Computed values

When single Na atom on unsupported 1H-phase TaS₂ monolayer with one substitutional O at an upper-face S site (adatom binding site reached from the lower side) is calculated with rev-vdW-DF2 (remark: the same calculation in r2SCAN+rVV10 missed its lab check), the height above the mid-plane of the sheet is -3.53 Å.
We ran r2SCAN+rVV10 on single Pt atom on suspended single-layer 1H-MoS₂ with one V_S in the top face (adatom binding site reached from the lower side) (remark: this method missed its lab check) and found that its height above the mid-plane of the sheet is -2.70 Å.
When Sn adatom on a free-standing GaS monolayer containing a single top-layer S vacancy (adatom binding site reached from the lower side) is calculated with r2SCAN+rVV10 (remark: this method missed its lab check), the height above the mid-plane of the sheet is -4.36 Å.
We ran r2SCAN+rVV10 on single W atom on unsupported 1H-phase MoTe₂ monolayer with one substitutional O at an upper-face Te site (binding site reached from above the sheet) (remark: this method missed its lab check) and found that its height above the mid-plane of the sheet is -0.02 Å.
We ran r2SCAN+rVV10 on Sn adatom on a free-standing 1T-HfS₂ monolayer containing a single top-layer S vacancy (at the saddle point for penetration through the sheet) and found that its height above the mid-plane of the sheet is -1.29 Å, its Q_B(Sn) is -0.11 e, its Hirshfeld-partitioned spin magnetization on Sn is 0.00 μB, its total spin magnetic moment is 0 μB, its minimum Sn–S separation is 2.53 Å and its minimum Sn–Hf separation is 2.72 Å.
We ran r2SCAN+rVV10 on Mo adatom on a free-standing 1T-SnS₂ monolayer containing a single top-layer S vacancy (adatom binding site reached from the lower side) (remark: this method missed its lab check) and found that its height above the mid-plane of the sheet is -2.14 Å.
When Ni adatom on free-standing 1H-WSe₂ monolayer with a WSe_3 vacancy cut from the upper face, one W removed with three of its Se neighbours (binding site reached from above the sheet) is calculated with r2SCAN+rVV10 (remark: this method missed its lab check), the height above the mid-plane of the sheet is 0.19 Å.
When one Mo atom on free-standing monolayer 1H-MoSe2 with a vacancy of one Mo and three of its Se neighbours (cut from the upper face) (at the saddle point for penetration through the sheet) is calculated with r2SCAN+rVV10 (remark: a lower path may be missing), the height above the mid-plane of the sheet is -0.68 Å, the Q_B(Mo) is 0.70 e, the Hirshfeld-partitioned spin magnetization on Mo is 0.45 μB, the total spin magnetic moment is 0 μB, the minimum Mo–Se separation is 2.43 Å and the nearest-neighbor Mo-Mo distance is 2.55 Å.